At the PBEsol + dilute-defect thermodynamics level, Pt vacancy in Pt2Al3 (P-3m1) (remark: not checked against measurements) shows a low-T effective defect formation energy, E_f^eff, for the on-stoichiometry crystal of 1.53 eV.

According to RPBE + dilute-defect thermodynamics, a Pd monovacancy in AlPd (P213, #198) (remark: not checked against measurements) has a low-T effective defect formation energy, E_f^eff, for the on-stoichiometry crystal of 1.48 eV.

According to PBEsol + dilute-defect thermodynamics, a Mo monovacancy in Mo3Si (Pm-3n, #223) (remark: not checked against measurements) has a low-T effective defect formation energy, E_f^eff, for the on-stoichiometry crystal of 2.21 eV.

At the PBEsol + dilute-defect thermodynamics level, interstitial Al in ZrAl (Cmcm) (remark: not checked against measurements) shows a low-T effective defect formation energy, E_f^eff, for the on-stoichiometry crystal of 2.57 eV.

At the r2SCAN + dilute-defect thermodynamics level, the Al self-interstitial in YAl3 (P63/mmc, #194) (remark: not checked against measurements) shows a low-T effective defect formation energy, E_f^eff, for the on-stoichiometry crystal of 3.37 eV.

At the RPBE + dilute-defect thermodynamics level, the Al self-interstitial in NiAl3 (Pnma, #62) (forcing a single Ni atom off its regular site) (remark: not checked against measurements) shows a low-T effective defect formation energy, E_f^eff, for the on-stoichiometry crystal of 1.90 eV.

According to RPBE + dilute-defect thermodynamics, an Al monovacancy in Al3Zr4 (P6/mmm, #191) (remark: not checked against measurements) has a low-T effective defect formation energy, E_f^eff, for the on-stoichiometry crystal of 1.87 eV.

According to r2SCAN + dilute-defect thermodynamics, the Nb self-interstitial in NbAl3 (I4/mmm, #139) (D0_22 phase, one Al displaced off-site) (remark: not checked against measurements; may not be converged with the cell's size) has a low-T effective defect formation energy, E_f^eff, for the on-stoichiometry crystal of 6.32 eV.